DFT results

amorphous SiO2 with 4.1 OH per nm², reaction Ru(tmm)(CO)3 → Ru(tmm)(CO)2* + CO (Ru(tmm)(CO)3 = tricarbonyl(trimethylenemethane)ruthenium) at a full inhibitor layer of 1,2,4-triazole (bound by triazole + OH* → C2H2N3* + H2O; 3.4 per nm²), less one molecule per cell,, 1.45 nm² cell
functional: r2SCAN+rVV10
remark: one patch of a glass that a learned potential made; the slab has a lower form
reacting Ru-O distance at the transition state: 2.85 Å
reacting Ru-C distance at the transition state: 2.95 Å